Simulation summary

r2SCAN predicts that an In atom (with a share of the trapped electrons; neighbours O at 2.11, 2.20 and 2.37 Å; nearest metal Zn at 2.81 Å; 2.67 Å from the defect) at an O vacancy holding one H (charge -1; as H on metal; the missing O was bonded to 1 In, 1 Ga and 1 Zn; nearest metals Zn at 1.6 Å, Ga at 2.1 Å, In at 2.7 Å, In at 3.6 Å and In at 3.7 Å) in amorphous InGaZnO4 of low density (5.24 g/cm³) (remark: a learned potential made the glass; metals trap two of the electrons, and in HSE06 such forms are almost never as stable as charge +1; includes a lasting rearrangement of the glass) has a change in atomic-sphere s occupancy Δns (same atom, with the defect minus without) of 0.24.